Calculated properties

r2SCAN+rVV10 on rev-vdW-DF2 geometries gives an ordered monolayer of the phosphonic acid C10H6F17O3P (R-PO(OH)2 → RPO3H* + H*, R = 1H,1H,2H,2H-perfluorodecyl, H* on a surface anion) on bare (10-10) surface of AlN (2-molecule cell, 2.59 molecules/nm²) (remark: not checked against measurements; protons moved, so the layer isn't quite the equation's product) a reaction energy per molecule (from the uncoated surface and the gas, negative if favourable) of -7.52 eV.
r2SCAN+rVV10 on rev-vdW-DF2 geometries predicts that an ordered monolayer of the carboxylic acid C7H6O2 (R-COOH → RCOO* + H*, R = phenyl, H* on a surface anion) on pristine m-ZrO2(001) (2-molecule cell, 2.48 molecules/nm²) (remark: not checked against measurements; the surface may rebuild to a lower form; includes a rearrangement of the surface) has a reaction energy per molecule (from the uncoated surface and the gas, negative if favourable) of -3.04 eV.
rev-vdW-DF2 predicts that an ordered monolayer of the thiol C18H38S (R-SH → RS* + H*, R = octadecyl, H* on a surface anion) on bare α-Al2O3(1-102) slab (2-molecule cell, 2.74 molecules/nm²) (remark: not checked against measurements) has a reaction energy per molecule (from the uncoated surface and the gas, negative if favourable) of -2.78 eV and a reaction energy per area (from the uncoated surface and the gas, negative if favourable) of -7.6 eV/nm².
BEEF-vdW on rev-vdW-DF2 geometries predicts that an ordered monolayer of the carboxylic acid C7H5F9O2 (R-COOH → RCOO* + ½ H2, R = 1H,1H,2H,2H-perfluorohexyl) on clean Ag(111) (1-molecule cell, 3.47 molecules/nm²) (remark: not checked against measurements) has a reaction energy per molecule (from the uncoated surface and the gas, negative if favourable) of -0.59 eV and a work function of the uncoated surface of 4.63 eV.
rev-vdW-DF2 gives an ordered monolayer of the carboxylic acid C7H6O2 (R-COOH → RCOO* + H*, R = phenyl, H* on a surface anion) on bare tetragonal SrTiO3(001), SrO-ended (2.2 molecules per nm², 2 per cell) (remark: not checked against measurements) a reaction energy per molecule (from the uncoated surface and the gas, negative if favourable) of -2.67 eV and a reaction energy per area (from the uncoated surface and the gas, negative if favourable) of -5.9 eV/nm².
r2SCAN+rVV10 on rev-vdW-DF2 geometries predicts that an ordered monolayer of the phosphonic acid C12H11O3P (R-PO(OH)2 → RPO3H* + ½ H2, R = biphenyl-4-yl) on clean Ni(111) (2-molecule cell, 4.81 molecules/nm²) (remark: not checked against measurements) has a reaction energy per molecule (from the uncoated surface and the gas, negative if favourable) of -2.51 eV and a work function of the uncoated surface of 5.00 eV.
optB88-vdW on rev-vdW-DF2 geometries predicts that an ordered monolayer of the alcohol C10H5F17O (R-OH → RO* + ½ H2, R = 1H,1H,2H,2H-perfluorodecyl) on clean Ir(111) (1-molecule cell, 2.62 molecules/nm²) (remark: not checked against measurements; a thicker slab probably binds a little more strongly) has a reaction energy per molecule (from the uncoated surface and the gas, negative if favourable) of -1.02 eV.